{"compound": "reaction Mo(N(CH3)2)* + H* → Mo* + HN(CH3)2* on Mo(110)", "method": "rev-vdW-DF2", "remark": "this method puts whole depositions too far uphill", "reaction energy (each species adsorbed separately) [eV]": 0.62}
{"compound": "reaction Ru(cymene)(chd)* + O* → Ru(chd)* + cyclo[C(CH(CH3)2)CH(O)CHC(CH3)CHCH]* on Ru(0001)", "system": "chd: 1,3-cyclohexadiene, cymene: p-cymene", "method": "optB88-vdW//rev-vdW-DF2", "remark": "this method puts whole depositions too far uphill", "reaction energy (each species adsorbed separately) [eV]": -1.14}
{"compound": "reaction Rh(CH2CHCHCH2)* + O* → Rh* + CH2CHCHCH2O* on Rh(211)", "method": "rev-vdW-DF2", "remark": "this method puts whole depositions too far uphill", "reaction energy (each species adsorbed separately) [eV]": 0.69}
{"compound": "methylated a-SiO2 (SiOCH model) with 2.8 Si-CH3 and 1.4 OH per nm²", "system": "reaction Mo(C6H6)2 → Mo(C6H6)* + C6H6, A = 1.45 nm² per cell", "method": "r2SCAN+rVV10", "remark": "not checked against measurements; a structure isn't fully relaxed; one patch of a glass that a learned potential made; the slab may have a lower form", "reaction energy (from the separated reactants to the separated products) [eV]": 2.16}